AA-stacked bilayer 1T-PtSe₂ (sites lettered from the bottom, anions in capitals) was studied in r2SCAN+rVV10, where its distance from the top atomic plane of the lower layer to the bottom atomic plane of the upper layer equals 2.856 Å, its frequency of the shearing vibration between rigid layers equals 19.3 cm^-1 and its rigid-layer breathing mode frequency equals 21.3 cm^-1. Within r2SCAN+rVV10, monolayer HfSe₂ on monolayer GaSe in antiparallel AbbA BaC stacking (sites lettered from the bottom, anions in capitals, strained to a common lattice) (remark: not checked against measurements) is found to have a distance from the top atomic plane of the lower layer to the bottom atomic plane of the upper layer of 3.291 Å, a Δφ (electrostatic potential in vacuum, above minus below) of -6.9 mV, a frequency of the shearing vibration between rigid layers of 10.8 cm^-1, a rigid-layer breathing mode frequency of 25.4 cm^-1 and a net number of electrons transferred per unit area from the lower layer to the upper layer of 0.17 ×10¹² cm⁻². a bilayer of WSSe (S-W-Se from the bottom) on WSSe (Se-W-S from the bottom) in AbA BaB stacking (sites lettered from the bottom, anions in capitals) was studied in r2SCAN+rVV10 (remark: not checked against measurements), where its distance from the top atomic plane of the lower layer to the bottom atomic plane of the upper layer equals 3.121 Å, its frequency of the shearing vibration between rigid layers equals 15.3 cm^-1 and its rigid-layer breathing mode frequency equals 28.3 cm^-1. Within rev-vdW-DF2, a bilayer of α-In2Se3-type Ga2Se3 (fourfold side down) in AbBcA BaAcB stacking (sites lettered from the bottom, anions in capitals) (remark: not checked against measurements; rough, as the gap is nearly or fully closed; sensitive to the choice of valence shells) is found to have a distance from the top atomic plane of the lower layer to the bottom atomic plane of the upper layer of 3.164 Å. Within r2SCAN+rVV10, a parallel bilayer of BN in Ab Bc stacking (under a vertical pressure of 8 GPa, sites lettered from the bottom, anions in capitals) (remark: not checked against measurements) is found to have a distance from the top atomic plane of the lower layer to the bottom atomic plane of the upper layer of 2.917 Å, a Δφ (electrostatic potential in vacuum, above minus below) of 288.9 mV, a frequency of the shearing vibration between rigid layers of 62.6 cm^-1, a rigid-layer breathing mode frequency of 165.4 cm^-1, a ⟨φ⟩_top − ⟨φ⟩_bottom (layer averages of the electrostatic potential at the atoms) of 280.5 mV and a net number of electrons transferred per unit area from the lower layer to the upper layer of -8.59 ×10¹² cm⁻². a rhombohedral-stacked WS₂ bilayer in the AbA BcB configuration (under a vertical pressure of 1 GPa, sites lettered from the bottom, anions in capitals) was studied in r2SCAN+rVV10 (remark: not checked against measurements), where its distance from the top atomic plane of the lower layer to the bottom atomic plane of the upper layer equals 3.018 Å, its Δφ (electrostatic potential in vacuum, above minus below) equals -68.5 mV, its frequency of the shearing vibration between rigid layers equals 19.4 cm^-1, its rigid-layer breathing mode frequency equals 34.4 cm^-1, its energy spacing between the highest and second-highest valence bands at K equals 77 meV and its ⟨φ⟩_top − ⟨φ⟩_bottom (layer averages of the electrostatic potential at the atoms) equals -67.5 mV. a bilayer van der Waals heterostructure of SnSe₂ on HfSe₂ with parallel AbC AbC stacking (sites lettered from the bottom, anions in capitals, strained to a common lattice) was studied in rev-vdW-DF2 (remark: not checked against measurements; sensitive to the choice of valence shells), where its distance from the top atomic plane of the lower layer to the bottom atomic plane of the upper layer equals 3.016 Å. Within r2SCAN+rVV10, a bilayer of α-In2Se3 (fourfold side down) on α-In2Se3 (fourfold side up) in AcBbA BcCaB stacking (at +1% biaxial strain, sites lettered from the bottom, anions in capitals) (remark: not checked against measurements; a layer's own planes slip at some shifts, so it may keep its form only by symmetry) is found to have a distance from the top atomic plane of the lower layer to the bottom atomic plane of the upper layer of 3.107 Å, a Δφ (electrostatic potential in vacuum, above minus below) of 3.8 mV, a frequency of the shearing vibration between rigid layers of 12.3 cm^-1, a rigid-layer breathing mode frequency of 21.3 cm^-1, a ⟨φ⟩_top − ⟨φ⟩_bottom (layer averages of the electrostatic potential at the atoms) of 3.1 mV and a net number of electrons transferred per unit area from the lower layer to the upper layer of 0.29 ×10¹² cm⁻². a two-layer WSe₂/MoSSe heterostack (bottom to top: WSe₂, then S-Mo-Se, on sites AbA BaB) (sites lettered from the bottom, anions in capitals, strained to a common lattice) was studied in optB86b-vdW (remark: not checked against measurements; sensitive to the choice of valence shells), where its distance from the top atomic plane of the lower layer to the bottom atomic plane of the upper layer equals 3.105 Å. an H-type WSe₂/MoSe₂ heterobilayer with AbA/BaB stacking (bottom/top) (sites lettered from the bottom, anions in capitals, strained to a common lattice) was studied in r2SCAN+rVV10 (remark: not checked against measurements), where its distance from the top atomic plane of the lower layer to the bottom atomic plane of the upper layer equals 3.262 Å, its Δφ (electrostatic potential in vacuum, above minus below) equals -34.9 mV, its frequency of the shearing vibration between rigid layers equals 16.0 cm^-1, its rigid-layer breathing mode frequency equals 28.0 cm^-1 and its net number of electrons transferred per unit area from the lower layer to the upper layer equals 1.03 ×10¹² cm⁻². Within LDA, a parallel bilayer of PtSe2 on ZrS2 in AbC AbC stacking (sites lettered from the bottom, anions in capitals, strained to a common lattice) (remark: not checked against measurements) is found to have a distance from the top atomic plane of the lower layer to the bottom atomic plane of the upper layer of 2.704 Å, a Δφ (electrostatic potential in vacuum, above minus below) of 29.2 mV, a frequency of the shearing vibration between rigid layers of 23.6 cm^-1 and a rigid-layer breathing mode frequency of 38.2 cm^-1. a bilayer of H-WSTe (S-W-Te from the bottom) on MoSe2 in AbA BcB stacking (sites lettered from the bottom, anions in capitals, strained to a common lattice) was studied in rev-vdW-DF2 (remark: not checked against measurements; sensitive to the choice of valence shells), where its distance from the top atomic plane of the lower layer to the bottom atomic plane of the upper layer equals 3.022 Å.